Calculated properties

trigonal BaTiCO in P3m1, trigonal by SevenNet-0 (machine-learned potential) (remark: doubtful: it relaxed to a cell whose proportions differ from the given one's by over 8%) => bulk modulus B<sub>0</sub> 86 GPa
Ba3TaPb2O9 in P4/mmm, on the lattice of Ba3TaTi2O9 by r²SCAN => density of states N(E) averaged over approximately E<sub>F</sub> ± 0.4 eV 0.065 states/eV per atom